First-principles data

hexagonal RhIr3 (P6_3/mmc)
functional: MACE-MPA-0 (machine-learned potential)
average volume per atom: 14.3 Å3/atom